Simulation summary

Si-N bond breaking by aqueous NH4⁺/HF2⁻ etchant in the Si nitride model cluster Si(NH2)3-NH2, reactants plus 3 explicit H2O, preformed etchant complex conc. 1 M, associative mechanism; LC-ωPBE-D3(BJ)/SMD//B3LYP-D4 (remark: this method missed its lab check); Gibbs energy ΔG of transition state 2 (transfer of hydrogen) relative to the infinitely separated reactants at 25 °C: -26.7 kJ mol⁻¹; G(INT3, adduct) − G(separated reactants) at 25 °C: -37.4 kJ mol⁻¹
aqueous Si-Si bond cleavage of SiH-Si by HF2⁻ plus NH4⁺, ten-atom silicon cage capped with H, corner site, as on the (111) face (cluster model), reactants plus 3 explicit H2O, preformed etchant complex conc. 1 M, associative mechanism; PBE0-D3(BJ)/SMD//B3LYP-D4 (remark: this method missed its lab check; no saddle was found, so a constrained structure stands in for it); G(TS2) − G(separated reactants) for the Si–Si bond-breaking step at 25 °C: 125.2 kJ mol⁻¹
aqueous Sc-O scission with H3PO4 as the etching species (ScCl2(H2O)-OSc(OH)2(H2O) cluster for Sc2O3), 3 additional explicit water molecules, 1 M etchant, pathway in which the metal first binds the incoming group; r²SCAN-D4/SMD//B3LYP-D4 (remark: this method missed its lab check; in ωB97M-V/SMD it lies below a neighboring minimum, so is no barrier from that side; includes the metal's uptake of water; the metal may hold too few waters; forms with a further bridge, which can be much lower, were left out); Gibbs energy ΔG of transition state 2 (transfer of hydrogen) relative to the infinitely separated reactants at 25 °C: -130.6 kJ mol⁻¹
aqueous peroxyacetic-acid oxidation of the Si-C bond in the SiC-or-SiCO model cluster SiF3-CH2SiH3, stepwise oxidation mechanism, 3 additional explicit waters, etchant concentration 1 mol/L; ωB97M-V/SMD//B3LYP-D4 (remark: this method missed its lab check; probably too high, as this functional overestimates saddles with a long O-O bond); Gibbs energy of the second transition state relative to the separated reactants (C-O forms, Si-C breaks and O-O breaks, 25 °C): 127.6 kJ/mol